DFT results

FeMo3B3 (space group Cmcm) / r²SCAN / elastic stiffness C44: 184 GPa / elastic stiffness C55: 230 GPa / elastic stiffness C66: 232 GPa
ZnS (space group P3m1) / r²SCAN / elastic stiffness C11: 130 GPa / elastic stiffness C12: 59.4 GPa / elastic stiffness C13: 45.1 GPa / elastic stiffness C33: 147 GPa / elastic stiffness C44: 30.7 GPa / elastic stiffness C14: 4.4 GPa
MnY2C2 (space group C2/m) / r²SCAN / elastic stiffness C11: 209 GPa / elastic stiffness C12: 46.6 GPa / elastic stiffness C13: 51.9 GPa / elastic stiffness C22: 240 GPa / elastic stiffness C23: 40.0 GPa / elastic stiffness C33: 194 GPa
CuRh2Nb (space group P4/mmm) / r²SCAN / elastic stiffness C11: 339 GPa / elastic stiffness C12: 166 GPa / elastic stiffness C13: 200 GPa / elastic stiffness C33: 345 GPa / elastic stiffness C44: 128 GPa / elastic stiffness C66: 138 GPa
AlCa2F8 (space group C2/m) / r²SCAN / elastic stiffness C11: 97.1 GPa / elastic stiffness C12: 22.6 GPa / elastic stiffness C13: 72.2 GPa / elastic stiffness C22: 151 GPa / elastic stiffness C23: 39.7 GPa / elastic stiffness C33: 175 GPa
SnPdLa (space group Pnma) / r²SCAN / elastic stiffness C11: 115 GPa / elastic stiffness C12: 48.6 GPa / elastic stiffness C13: 60.4 GPa / elastic stiffness C22: 129 GPa / elastic stiffness C23: 79.3 GPa / elastic stiffness C33: 108 GPa
La6As2PSe3 (space group C2/m) / r2SCAN+rVV10 / elastic stiffness C11: 166 GPa / elastic stiffness C12: 25.3 GPa / elastic stiffness C13: 30.0 GPa / elastic stiffness C22: 129 GPa / elastic stiffness C23: 71.0 GPa / elastic stiffness C33: 122 GPa
AlNi8Zr3 (space group R3m) / r²SCAN / elastic stiffness C11: 298 GPa / elastic stiffness C12: 132 GPa / elastic stiffness C13: 116 GPa / elastic stiffness C33: 312 GPa / elastic stiffness C44: 64.5 GPa / elastic stiffness C14: -5.7 GPa